First-principles data

| Formula | Space group | Theory | Result |
|---|---|---|---|
| Ga2Ge3S3Te3 | No. 160 | r²SCAN+rVV10 | formation energy -0.23 eV/atom |
| HfW2N | No. 129 | HSE12s+SOC | density of states within about 0.2 eV of the Fermi level 0.331 states/eV per atom |